DFT results

formula & space group & functional & specific surface energy [J/m2] & WF [eV] \\
\hline
Y2Fe2Ga2C & C2/m & r2SCAN, for its lowest face & 1.26 & 3.47 \\
MAX-phase Ti₂AlN & - & r2SCAN, for its lowest face & 1.87 & 3.95 \\
Ru₂FeSi & Fm3̄m & r2SCAN, for its lowest face & 2.49 & 4.66 \\
ScHf₂Sb & Cmcm & r2SCAN+rVV10, for its lowest face & 1.11 & 2.84 \\